First-principles data

BaCa3Pd8 (P3m1) was studied in r2SCAN+SOC, where its density of states within about 0.4 eV of the Fermi energy equals 0.355 states/eV per atom.

damiaoite (PtIn$_2$) was studied in DFT (LDA), where its density of states within about 0.4 eV of the Fermi energy equals 0.372 states/eV per atom.